Simulation summary

8L WS2 (AbA BcB CaC AbA BcB CaC AbA BcB stacking) (site order: bottom to top, uppercase = anion) was studied in r²SCAN+rVV10, where its lattice constant (fixed at the lone layer's) equals 3.173 Å, its electrostatic potential step (vacuum above minus below) equals -383.3 mV and its out-of-plane 2D polarization (positive upward) equals -3.394 pC/m.
Within HSE06 (partly with r²SCAN force constants) + T-matrix and Boltzmann transport, Zr on the Ga site in GaAs ([defect] = 1×10²⁰ cm⁻³, q = +1, ignoring scattering from mobile carriers) (remark: the same calculation in r2SCAN missed its lab check on dopants that give free carriers; the defect's scattering is probably a little low; from a small supercell, whose images affect the defect strongly) is found to have a lattice thermal conductivity at 200 K of 34.6 W/(m K), a lattice thermal conductivity at 400 K of 20.1 W/(m K) and a lattice thermal conductivity at 600 K of 14.2 W/(m K).
La,Nb-codoped polar orthorhombic ZrO2 (Pca2₁) with 3.12% La and 3.12% Nb on the cation sites (σ = 0, single SQS configuration, Zr30LaNbO64) was studied in r²SCAN+rVV10, where its effective coordination number of La equals 6.8, its mean bond length of La equals 2.369 Å, its effective coordination number of Zr equals 6.7, its mean bond length of Zr equals 2.147 Å, its effective coordination number of Nb equals 6.4 and its mean bond length of Nb equals 2.044 Å.
Within ωB97M-V//PBE0-D3(BJ), the gas-phase reaction B(OEt)3 + NH3 → B(NH2)(OEt)2 + EtOH (remark: not checked against measurements) is found to have a reaction enthalpy at 298 K of 37.8 kJ/mol, a Gibbs energy of reaction at 298 K and 1 bar of 26 kJ/mol, a Gibbs energy of reaction at 500 K and 1 bar of 16 kJ/mol and a Gibbs energy of reaction at 700 K and 1 bar of 6 kJ/mol.
the gas-phase formation of WH(O)Cl3 and AlH2Cl from WOCl4 and AlH3 via ligand exchange was studied in transition-state theory with Eckart tunneling on r²SCAN-D4//ωB97X-D3(BJ) (ωB97X-V for some structures) (remark: not checked against measurements; in ωB97M-V at 300 °C it's limited by collisions, so only an upper bound; overstated, as the saddle lies below the reactants), where its log10 of the rate constant in cm³ molecule⁻¹ s⁻¹ (100 °C, high-pressure limit) equals -9.4, its log10 of the rate constant in cm³ molecule⁻¹ s⁻¹ (200 °C, high-pressure limit) equals -9.3, its log10 of the rate constant in cm³ molecule⁻¹ s⁻¹ (300 °C, high-pressure limit) equals -9.3 and its log10 of the rate constant in cm³ molecule⁻¹ s⁻¹ (400 °C, high-pressure limit) equals -9.3.
Sn in place of one Mo atom 3.0 Å below the Mo(100) surface was studied in RPBE on rescaled rev-vdW-DF2 geometries (remark: the same calculation in rev-vdW-DF2 missed its lab check on pure metals), where its substitution energy (Sn taken from solid α-Sn, Mo returned to solid Mo) equals 0.70 eV and its segregation energy (from the like site 4.6 Å deep, negative if this site is favored) equals -0.46 eV.
Within PBE0-D3(BJ)//ωB97X-D3(BJ), gaseous Mo(iPrCp)H⁺ (quartet, cation of: hydrido(isopropylcyclopentadienyl)molybdenum) (remark: a ground state's spin is unsure) is found to have an electronic energy of the doublet relative to the quartet of 0.18 eV.
Within DD-PBE0 on HSE06 geometries, an interstitial H atom complexed with an interstitial H atom in rutile TiO2 (space group P42/mnm, no. 136) (charge +1, spin 1/2, about C1 symmetry, nucleus: O with 3 Ti at 1.85 to 2.04 Å, 2.04 Å from the atom with the most spin) (remark: this charge is never the stable one) is found to have an isotropic ¹⁷O hyperfine coupling a of 5.18 MHz, an axial ¹⁷O hyperfine coupling b (A∥ = a + 2b) of -2.66 MHz and a net spin on the atom (in its Voronoi cell) of 0.013 electrons.
Cl on the O site complexed with an interstitial H atom in baddeleyite (ZrO2) (charge +2, on the O site with 3 Zr at 2.05 to 2.16 Å, atom: Zr with 6 O at 2.04 to 2.27 Å and 1 Cl at 2.68 Å, 2.7 Å from the defect) was studied in HSE06 ΔSCF on r²SCAN geometries (remark: such values missed their lab check, which had only other elements), where its core-level Zr 3d binding-energy shift (relative to the perfect crystal) equals 0.55 eV.
Within r²SCAN on HSE06 geometries, In on the Hf site complexed with an O monovacancy in monoclinic HfO2 (charge +2, spin 1/2, on the O site with 3 Hf at a mean 2.08 Å, about C1 symmetry, nucleus: Hf with 7 O at 2.06 to 2.24 Å, 3.38 Å from the atom with the most spin) (remark: the isotropic part lacks core polarization) is found to have an isotropic ¹⁷⁷Hf hyperfine coupling a of -2.91 MHz and an axial ¹⁷⁷Hf hyperfine coupling b (A∥ = a + 2b) of -0.12 MHz.
the gas-phase dissociative ionization e⁻ + SnCl2(thf) → SnCl2⁺ + THF + 2 e⁻ (thf: tetrahydrofuran) was studied in ωB97M-V//ωB97X-D3(BJ) (remark: not checked against measurements), where its thermochemical threshold energy at 0 K equals 10.84 eV.
Ge–Si bond cleavage in Ge(SiH3)(OH)2-SiH3 (a cluster model of SiGe) by aqueous F⁻ in the presence of NH4⁺ (associative mechanism, 3 additional explicit waters, preformed etchant complex at 1 mol/L) was studied in LC-ωPBE-D3(BJ)/SMD//B3LYP-D4 (remark: this method missed its lab check; the change with temperature is unreliable; ωB97M-V's barriers for Ge and SiGe are far above those from measured etch rates), where its log10 of the Eyring rate per bond in s⁻¹ (80 °C, 1 mol/L of preassociated etchant) equals -10.3.
interstitial Na in Si-rich a-SiN:H (13 at.% H) (defect charge +1, ensemble average over cells) was studied in r2SCAN (remark: the glass is a bond-switching model), where its net spin moment (at the start of migration) equals 0 μB, its distance from Na to its nearest atom (at the start of migration) equals 2.22 Å and its strain energy of the glass (at the start of migration) equals 0.32 eV.
A surface O atom (bonded to 2 Si; 2.8 Å below the surface's top heavy atom; one of 8 alike) of (101) surface of α-cristobalite SiO2 with Si-CH3 groups at a coverage of 4.9 nm⁻² was studied in r²SCAN ΔSCF on r²SCAN+rVV10 geometries (remark: its lab check passed, but had no case like this), where its core-level O 1s binding energy (from the vacuum level, calibrated to one measured line) equals 536.84 eV.
Within r²SCAN+rVV10 with HSE06 band edges, Cl on the S site in CdI2-type HfS2 (remark: a further charge may be stable; this method missed its lab check) is found to have a highest stable charge of 1 e and a lowest stable charge of 0.00 e.
Within r²SCAN+rVV10, a shorted capacitor of wurtzite Al0.67Sc0.33N (0001) between Ti-ended TiN(111) electrodes (8 cation planes thick, ordered alloy with zigzag chains of the rarer cation, rock-salt TiN strained to fit the film, abrupt single-domain model, with 1/3 N removed for each outermost cation at its top interface, polarized away from the top interface, planes counted from the interface that the polarization points away from) (remark: not checked against measurements; the electrode is strained by up to 5.6%) is found to have an out-of-plane polar cation-anion offset in cation plane 2 of 0.54 Å, an out-of-plane polar cation-anion offset in cation plane 3 of 0.54 Å, an out-of-plane polar cation-anion offset in cation plane 4 of 0.54 Å, an out-of-plane polar cation-anion offset in cation plane 5 of 0.55 Å, an out-of-plane polar cation-anion offset in cation plane 6 of 0.55 Å and an out-of-plane polar cation-anion offset in cation plane 7 of 0.54 Å.
Within ωB97M(2) with measured sublimation enthalpies, the reaction Rh(EtCp)(cod)(g) + 81/2 H2O2(g) → Rh(s) + 15 CO2(g) + 51 H2O(g) (cod: 1,5-cyclooctadiene) (remark: the same calculation in ωB97M-V missed its lab check) is found to have a reaction enthalpy at 298 K of -133.47 eV.
one Sn atom adsorbed on clean p(2×2)-reconstructed Si(100) with asymmetric dimers (unreacted with the surface) was studied in PBEsol (remark: the same calculation in r2SCAN+rVV10 missed its lab check; may include a change of the surface itself; the program warned about an electronic state), where its binding energy against the free atom (positive if bound) equals 3.55 eV.
co-substituted layered hexagonal GaN (no buckling allowed) with Be at a cation fraction of 2.08% and O at an anion fraction of 2.08% (σ = 0, single SQS configuration, Ga47BeN47O) was studied in LDA (remark: not checked against measurements), where its lattice constant a equals 3.267 Å and its lattice constant c equals 4.692 Å.
the gas-phase reaction Ru(OAc)3 → Ru(OAc)2 + OAc was studied in a collision-limit estimate on ωB97M(2)//PBE0-D3(BJ) (remark: not checked against measurements), where its log10 of an upper bound on the high-pressure rate constant in s⁻¹ (200 °C) equals -18.0, its log10 of an upper bound on the high-pressure rate constant in s⁻¹ (300 °C) equals -11.3 and its log10 of an upper bound on the high-pressure rate constant in s⁻¹ (400 °C) equals -6.7.
Within PBE0-D3(BJ)//ωB97X-D3(BJ), the dissociative attachment of a free electron to CHClI (gas phase, products CClI⁻ and H) (remark: not checked against measurements) is found to have a thermochemical threshold energy at 0 K of 1.82 eV.
The reaction H* + H* → H2(g) (recombinative desorption) at two neighbouring rebonded atoms at a step's foot (Si-H and Ge-H) on otherwise clean Si(001)-2×1 with rebonded SB steps (4.73 nm² cell) was studied in transition-state theory on rev-vdW-DF2//r²SCAN+rVV10 (remark: r2SCAN+rVV10 missed its lab check on barriers; a structure isn't fully relaxed; the steps were kept buckled, though a level form with spins is lower in some methods), where its log10 of the rate constant of crossing the barrier in s⁻¹ (400 °C) equals 2.0, its log10 of the rate constant of crossing the barrier in s⁻¹ (600 °C) equals 4.6, its log10 of the rate constant of crossing the barrier in s⁻¹ (800 °C) equals 6.3 and its log10 of the rate constant of crossing the barrier in s⁻¹ (1000 °C) equals 7.4.
An O atom (neighbours Ga at 1.88 Å (which has 3 O), Zn at 2.06 Å (4 O), Zn at 2.09 Å (4 O), In at 2.30 Å (5 O); 2.35 Å from the defect) at an O vacancy (charge +1; the missing O was bonded to 1 In, 1 Ga and 1 Zn; nearest metals Ga at 1.7 Å, In at 1.9 Å, Zn at 2.0 Å, Ga at 3.2 Å and Zn at 3.5 Å) in amorphous In-Ga-Zn oxide (In:Ga:Zn = 2:1:1) was studied in LAK on r²SCAN geometries (remark: a learned potential made the glass; this form is never the stable one in HSE06), where its net s spin on the atom (in its PAW sphere) equals 0.007 electrons and its net p spin on the atom (in its PAW sphere) equals 0.068 electrons.
Within HSE06 on r²SCAN+rVV10 geometries, Al in place of Hf paired with a vacancy of O at the 180° domain wall on (110) in polar orthorhombic (Pca21) HfO2 (with the tetragonal pattern reversed and the polar layers in register, charge +1, defect at (0, 0, 0) and (0.25, -0.25, 0.25) of the non-polar parent's cell, 3-fold O site, one defect per 73 Å² of wall) (remark: not checked against measurements; uncorrected for its images' field, which can attract the wall) is found to have a binding energy to the wall (positive if they attract) of 0.848 eV and a size of its energy difference between the two domains of 0.002 eV.